Computed values

Within CCSD(T)//ωB97X-D3(BJ), the gas-phase dissociative electron attachment e⁻ + Ni(NMe2) → Ni + NMe2⁻ (remark: not checked against measurements; spin-contaminated) is found to have a thermochemical threshold energy at 0 K of 1.93 eV.